Calculated properties

At the LDA level, HfPdPtAl (F-43m) shows an enthalpy of formation of -1.0 eV per atom.
At the RPA@r²SCAN level, TaAu (Cmme) shows an enthalpy of formation of -0.1 eV per atom.
According to HSE06, Y4Ni3Pt (P4/mmm) (remark: doubtful: it includes the strain energy of another functional's geometry) has an enthalpy of formation of -0.6 eV per atom.
At the vdW-DF2 level, TiNbCo6 (Fm-3m) shows an enthalpy of formation of -0.2 eV per atom.
According to LDA, ordered Nb₂In₀.₅Al₀.₅C (#187) has an enthalpy of formation of -0.6 eV per atom.
At the HSE06 level, TaPd6Bi (P4/mmm) shows an enthalpy of formation of -0.5 eV per atom.
At the r2SCAN level, ZrMoCN (#156) shows an enthalpy of formation of -0.5 eV per atom.
According to PET-OMAD-S (machine-learned potential), Sc₂SbS (#59) has an enthalpy of formation of -1.4 eV per atom.
At the HSE06 level, FePb₄ (#124) (remark: doubtful) shows an enthalpy of formation of 0.1 eV per atom.
At the PET-MAD-S 1.6 (machine-learned potential) level, MgSn₂Bi₂ (#36) (remark: doubtful) shows an enthalpy of formation of 0.0 eV per atom.
According to SevenNet-l3i5 (machine-learned potential), PbCu₃Te₂Se₂ (#42) has an enthalpy of formation of -0.1 eV per atom.
According to RPA@r²SCAN, CaTaNO₂ (#99) has an enthalpy of formation of -2.5 eV per atom.
At the optPBE-vdW level, K₂Mg₂SbBi (#119) (remark: doubtful: it includes the strain energy of another functional's geometry) shows an enthalpy of formation of -0.6 eV per atom.
According to GAM, LiInGeSe4 (I-4) has an enthalpy of formation of -0.5 eV per atom.
According to LDA, In₆N₂P₃As (#8) (remark: doubtful: it includes the strain energy of another functional's geometry) has an enthalpy of formation of -0.1 eV per atom.
According to vdW-DF3-opt2, ZnGa₂Se₄ (zinc gallium selenide) (#160) (remark: doubtful: it includes the strain energy of another functional's geometry) has an enthalpy of formation of -0.5 eV per atom.